DFT results

Task: estimate the r2SCAN meta-GGA result for Au4MoRu4Ta3 (Imm2, No. 44).
Answer: average bond length from Mo to its 14 closest atoms 2.934 Å